DFT results

Q: What does PBEsol give for rhombohedral Fe₃Co (space group R3̄m, no. 166)?
A: The DOS within ~0.2 eV of EF is 0.753 states/eV per atom, the average electron speed at the Fermi level is 3.812 10⁵ m/s, the spin polarization around the Fermi energy is -3.69 % and the largest local spin magnetic moment μ_spin is 2.396 μB.